Computed values

LDA gives Va_Al⁰ (site 3 of 3) in Al3 As5 Ga3 P1 [Pm] (24-atom supercell, elemental reference states) (remark: doubtful: it includes the strain energy of another functional's geometry) a defect formation enthalpy ΔHf of 4.06 eV. HSE06 predicts that a (11-20)-oriented surface of CdCo2F6 (cadmium cobalt fluoride) [P-31m] (10.3 Å thick film) has a surface formation energy of 0.53 J/m². LAK predicts that MgRh3B [Pm-3m] has a D(E) averaged from about 0.4 eV below to about 0.4 eV above EF of 0.761 states/eV per atom. r2SCAN+SOC gives P_S (next to 5 Cd and 1 Sn) in Cd3SnS4 (cadmium tin sulfide) [P4/mmm] (substitution level 1/16) (remark: doubtful) a D(E) averaged from about 0.4 eV below to about 0.4 eV above EF of 0.138 states/eV per atom. PET-MAD-S 1.6 (machine-learned potential) predicts that CaAu4P2 (calcium gold phosphide) [P42/mnm] has a formation energy per atom of -0.37 eV atom⁻¹. HSE06 gives Pb substituting for Fe in L12 FePd3 [Pm-3m] (1 in 8) a D(E) averaged from about 0.4 eV below to about 0.4 eV above EF of 0.400 states/eV per atom, a spin polarization near EF of -32.49 % and a maximum site-projected spin moment of 3.865 Bohr magnetons. r2SCAN+D3(BJ)-ATM gives As substituting for N (next to 2 Sc and 4 Y) in Y3Sc2InN6 [P2/m] (1 in 12) a calculated largest Eg near the Fermi energy of 0.786 eV and a calculated gap between the highest occupied and lowest unoccupied levels of 0.786 eV. r²SCAN predicts that the (100) surface of Au3Cu [Pmmn] (11.6 Å film) has a mean nearest-neighbour distance of 2.766 Å, a film thickness measured between the outermost atomic centers of 9.467 Å and a shortest interatomic distance d_min of 2.723 Å. PBEsol predicts that TiWMoAl [F-43m] has a D(E) averaged from about 0.2 eV below to about 0.2 eV above EF of 1.107 states/eV per atom, an average Fermi velocity of 2.508 10⁵ m/s, a G_VRH of 43.28 GPa, a Young's modulus (Voigt–Reuss–Hill average) of 121.3 GPa, an elastic stiffness coefficient c11 of 219.2 GPa and an elastic stiffness coefficient c12 of 197.8 GPa. HSE06 predicts that the (11-20) surface of KMgSbCl6 [P312] (10.0 Å film) has a CBM depth below vacuum of 3.35 eV. rVV10+SOC gives a two-dimensional (2D) nanosheet of GdTe3 (gadolinium telluride) [Cmcm] (1 layer thick) a net magnetic moment μ of 1.73 μB/atom. HSE06 gives a two-dimensional (2D) nanosheet of Si2 Te1 a calculated largest Eg near the Fermi energy of 0.301 eV and a calculated gap between the highest occupied and lowest unoccupied levels of 0.301 eV. MACE-MPA-0 (machine-learned potential) predicts that Zn_Mg⁰ (site 1 of 2) in Mg2CdZn5O8 (magnesium cadmium zinc oxide) [P3m1] (48-atom supercell, elemental reference states) has a defect formation enthalpy ΔHf of 2.35 eV. SOGGA11 predicts that As1 O3 Sc1 [R3m] has a bulk modulus B of 65 GPa. LDA gives the V-Pd compound VPd3 [P63/mmc] (remark: doubtful: it includes the strain energy of another functional's geometry) a formation energy per atom of -0.25 eV atom⁻¹. PBEsol predicts that a (100)-oriented surface of Rb2NiSb2 (rubidium nickel antimonide) [Cmcm] (7.3 Å thick film) has an IP of 2.44 eV.